{"formula": "CsV2Sb2", "sg": "C2/m", "xc": "r2SCAN+rVV10", "ΔH_f [eV per atom]": -0.33}
{"formula": "Sr6Mg19Al4", "sg": "F-43m", "xc": "r²SCAN", "remark": "the magnetic order is undecided", "net magnetization [Bohr magnetons per atom]": 0.03}
{"formula": "GdBiO3", "sg": "R-3", "case": "neutral O vacancy defect (Vac_O)", "xc": "r²SCAN", "net moment change per monovacancy (ΔM_vac) [μB]": 0.00}
{"formula": "ordered Sc0.5Al0.5N", "sg": "P63mc", "xc": "r²SCAN", "mass density [g cm⁻³]": 3.67, "E_compound − E_competing phases [meV/atom]": 214, "cohesive energy of the solid [eV per atom]": 5.99}
{"formula": "Ni17Al12Si20", "sg": "I-43m", "case": "neutral Ni vacancy defect (Vac_Ni)", "xc": "r²SCAN", "net moment change per monovacancy (ΔM_vac) [μB]": 0.00}
{"formula": "ScTiNiSi2", "sg": "C2/m", "case": "(10-1)-oriented surface, no spin", "xc": "r²SCAN", "vacuum work function [eV]": 3.72}
{"formula": "Mn2O(AsO4)", "sg": "Pnnm", "xc": "r2SCAN+U", "largest atom-resolved magnetic moment [μB]": 3.93, "magnetisation μ_0M [T]": 0.00, "E(lowest non-FM order) − E(FM) [meV per magnetic atom]": -5}
{"formula": "ordered Cs0.5Rb0.5InTe2", "sg": "I-4", "xc": "HSE06+D3", "computed energy gap [eV]": 1.84}
{"formula": "Mg2AlGe2P5", "sg": "C2221", "xc": "r²SCAN", "ΔH_f [eV per atom]": -0.46}
{"formula": "Bi2Mg3O6", "sg": "C2/m", "xc": "r²SCAN", "mass density [g cm⁻³]": 5.03, "E_compound − E_competing phases [meV/atom]": 167, "cohesive energy of the solid [eV per atom]": 4.47}
{"formula": "Ca16CeSi7O32", "sg": "Pm", "xc": "PBE0", "net magnetization [Bohr magnetons per atom]": 0.00}
{"formula": "Sr7LaFeNb15O48", "sg": "P1", "case": "neutral O vacancy defect (Vac_O)", "xc": "r²SCAN", "net moment change per monovacancy (ΔM_vac) [μB]": 0.00}
{"formula": "Ca6TiO8", "sg": "Fm-3m", "xc": "r²SCAN", "net magnetization [Bohr magnetons per atom]": 0.00}
{"formula": "Sc2V3Si4", "sg": "Pnma", "xc": "r²SCAN", "net magnetization [Bohr magnetons per atom]": 0.00}
{"formula": "ScGaAl2O6", "sg": "Pna21", "xc": "r²SCAN", "net magnetization [Bohr magnetons per atom]": 0.00}
{"formula": "NaCa2YO4", "sg": "I41/amd", "xc": "r²SCAN", "ΔH_f [eV per atom]": -3.14}
{"formula": "MgGa2SnN4", "sg": "I-42m", "case": "(102)-oriented surface", "xc": "r²SCAN", "ionisation energy [eV]": 5.06}
{"formula": "CsRh28Te4", "sg": "P4/mmm", "xc": "r2SCAN+rVV10", "G [GPa]": 53, "E-modulus [GPa]": 128}
{"formula": "ZrSb3", "sg": "P21/m", "case": "(001) surface", "xc": "r2SCAN+D4", "vacuum work function [eV]": 4.34}
{"formula": "NaCu2VO4", "sg": "C2/c", "case": "(31-2) surface", "xc": "r²SCAN", "E_surf [J/m²]": 0.36}
{"formula": "CuP15", "sg": "P-1", "xc": "derived from HSE06, and from the study of doping limits (r2SCAN+rVV10, against HSE06's band edges)", "energy difference between the n-type and p-type doping limits [eV]": 0.92}
{"formula": "PdSc15O16(SeO3)8", "sg": "P1", "xc": "HSE", "computed energy gap [eV]": 2.80}
{"formula": "K3LaIrO6", "sg": "R-3c", "xc": "r2SCANh", "computed energy gap [eV]": 1.85}
{"formula": "RbKPdTeO5", "sg": "P-1", "xc": "r²SCAN", "net magnetization [Bohr magnetons per atom]": 0.00}
{"formula": "Cd(ClO4)2", "sg": "Pa-3", "xc": "HSE", "net magnetization [Bohr magnetons per atom]": 0.00}
{"formula": "CuHg2AlTe4", "sg": "Pmn21", "xc": "a search for surface states (r2SCAN+rVV10)", "remark": "may differ on a face or cut of like energy; a narrow gap among heavy atoms, without spin-orbit coupling", "computed intrusion of empty surface bands into the bulk gap [eV]": 0.00, "computed extent of occupied surface states into the band gap [eV]": 0.00, "computed portion of the bandgap spanned by surface states [eV]": 0.00}
{"formula": "Ta8InTe", "sg": "P42/m", "xc": "r2SCAN+rVV10", "bulk modulus B [GPa]": 193}
{"formula": "ThMn2", "sg": "P6/mmm", "xc": "r2SCAN+rVV10", "computed energy gap [eV]": 0.00}
{"formula": "orthorhombic MnCoSi", "sg": "Pnma", "xc": "r²SCAN", "computed energy gap [eV]": 0.00}
{"formula": "Ca3Ag8BeV16O48", "sg": "P1", "case": "(101)-oriented surface", "xc": "GGA-PBEsol", "remark": "perhaps lowered by a distortion", "E_surf [J/m²]": 0.53}
{"formula": "LiBiZn7Sn3O16", "sg": "P2", "xc": "r²SCAN", "volume per atom [Å³/atom]": 11.6}
{"formula": "Zn7GeF16", "sg": "Pm", "xc": "derived from HSE06, and from the study of self-trapping (r2SCAN+rVV10, with the carrier's self-interaction removed), with any spin-orbit correction", "computed bandgap with any SOC correction, minus the depth of the hole polaron level [eV]": 1.30}